{"compound": "bare (0001) face of ruthenium", "system": "tetrakis(dimethylamido)hafnium adsorbed on a full inhibitor layer of butanoic acid (bound by nPrCOOH → C4H7O2* + ½ H2; 6.3 per nm²), in-plane cell area 1.57 nm²", "method": "r2SCAN+rVV10", "minimum molecule–inhibitor H–H distance [Å]": 2.13, "height of the precursor Hf atom above the topmost heavy atom of the undisturbed layer [Å]": 3.9, "Bader charge of the adsorbate [e]": 0.01}
{"compound": "bare (110) face of tungsten", "system": "bis(ethylbenzene)molybdenum adsorbed on a full inhibitor layer of ethanol (bound by EtOH → C2H5O* + ½ H2; 6.7 per nm²), in-plane cell area 1.48 nm²", "method": "r2SCAN+rVV10", "minimum molecule–inhibitor H–H distance [Å]": 2.18, "height of the precursor Mo atom above the topmost heavy atom of the undisturbed layer [Å]": 3.7, "Bader charge of the adsorbate [e]": 0.02}
{"compound": "bare (111) face of copper", "system": "(cyclopentadienyl)tris(dimethylamido)hafnium adsorbed on a full inhibitor layer of 3-hexyne (bound by hexyne → C6H9* + ½ H2; 2.7 per nm²), in-plane cell area 1.48 nm²", "method": "r2SCAN+rVV10", "remark": "the inhibitors move aside, over an unknown barrier", "minimum molecule–inhibitor H–H distance [Å]": 2.08, "height of the precursor Hf atom above the topmost heavy atom of the undisturbed layer [Å]": 2.5, "Bader charge of the adsorbate [e]": 0.00}
{"compound": "TiN (100), bare", "system": "(2,4-dimethylpentadienyl)(ethylcyclopentadienyl)ruthenium adsorbed on a full inhibitor layer of butanethiol (bound by BuSH → C4H9S* + ½ H2; 5.6 per nm²), in-plane cell area 1.78 nm²", "method": "r2SCAN+rVV10", "remark": "the reference layer relaxed to a lower form", "minimum molecule–inhibitor H–H distance [Å]": 2.27, "height of the precursor Ru atom above the topmost heavy atom of the undisturbed layer [Å]": 3.6, "Bader charge of the adsorbate [e]": 0.01}